Task: estimate the r2SCAN+rVV10 result for the ligand transfer F* + Ga(CH3)3 → CH3* + GaF(CH3)2, which hands CH3 to a top Al atom (originally bonded to 6 F) on α-AlF₃(011̄2) at its sixfold-coordinated site (1.92 nm² slab cell) (remark: not checked against measurements).
Answer: energy of the most strongly bound state found (relative to the separated reactants) -2.15 eV and reaction energy (from the most strongly bound state found to the separated products) 2.90 eV

Q: What does HSE06-D3(BJ)//r2SCAN+rVV10 give for the ligand transfer F* + HBr → Br* + HF, which hands Br to a top Zr atom (originally bonded to 6 F) on β-ZrF4(100) (1.54 nm² cell) (remark: not checked against measurements)?
A: The energy of the most strongly bound state found (relative to the separated reactants) is -0.67 eV and the reaction energy (from the most strongly bound state found to the separated products) is 0.81 eV.